{"formula": "ScHf4Zn5", "sg": "P4/mmm", "xc": "PET-OMat-S (machine-learned potential)", "bulk modulus B [GPa]": 105}
{"formula": "Ga6AlN2P5", "sg": "Cm", "case": "substitutional tin on the gallium site (site 3 of 6), 1 in every 12 substituted", "xc": "HSE06 hybrid DFT", "calculated max. energy gap near EF [eV]": 1.475, "calculated E_gap (HOMO-LUMO) [eV]": 0.000}
{"formula": "GaAl2AsSb2", "sg": "P3m1", "case": "substitutional zinc on the aluminum site (site 1 of 4), 1 in every 16 substituted", "xc": "PET-OMat-S (machine-learned potential)", "energy of substitution [eV]": 0.52}
{"formula": "MgPb3S3Se", "sg": "Cm", "case": "(010) surface, 10.2 Å film", "xc": "PBEsol+SOC", "ionization potential (IP) [eV]": 4.74}
{"formula": "Mn2Pd3Au6", "sg": "C2/m", "case": "(001) surface, 9.8 Å film", "xc": "optPBE-vdW", "remark": "doubtful: it includes the strain energy of another functional's geometry", "surface energy per unit area [J/m2]": 1.37}
{"formula": "ordered HgSe0.2Te0.8", "sg": "I-4", "case": "(100) surface, 10.2 Å thin film", "xc": "r2SCAN meta-GGA", "average nearest-neighbor distance [Å]": 2.660, "separation of the film's two opposite outermost atomic planes [Å]": 9.697, "smallest interatomic separation [Å]": 2.488}
{"formula": "Sn2Si5C4Ge3", "sg": "P1", "case": "neutral silicon vacancy defect (site 2 of 5), 28-atom simulation cell", "xc": "DFT-LDA", "density of states within about 0.4 eV of the Fermi energy [states/eV per atom]": 0.144}
{"formula": "MnPt4PdAs", "sg": "P4/mmm", "case": "neutral Pd interstitial, 28-atom cell, from the pure elements", "xc": "DFT-LDA", "remark": "doubtful: it includes the strain energy of another functional's geometry", "defect formation enthalpy ΔHf [eV]": 0.78}